DFT results

DFT (r2SCAN) gives orthorhombic Sr₃ZrSn₂O₉ (Pmm2) (remark: doubtful) a bulk modulus of 166 GPa.
DFT (LDA) predicts that tetragonal Pb₂ZnF₆ (I4/mmm) (at 2.5 GPa) has a calculated VBM–CBM gap of 3.52 eV.